Calculated properties

| crystal | space group | system | method | average in-plane stress (tensile positive) [GPa] |
|---|---|---|---|---|
| MnCo7 | Fm-3m, #225 | +2% isotropic strain within the (001) plane | PBEsol | 4.612 |
| HgPb3Se2Te2 | Cmmm, #65 | +2.4% isotropic strain within the (010) plane | TPSS | 2.490 |